First-principles data

| compound | space group | functional | remark | top zone-centre optical mode [cm⁻¹] |
|---|---|---|---|---|
| BaZnGe | P63/mmc | r²SCAN | without LO-TO splitting | 190 |
| AgCO3 | C2/c | r²SCAN | without LO-TO splitting | 1444 |